Simulation summary

Ti6Si2CF6 (P-31m) by LDA (remark: doubtful: it includes the strain energy of another functional's geometry) => mixing enthalpy with respect to P-3m1 Ti2CF2 and P-3m1 Ti2SiF2 177.5 meV per atom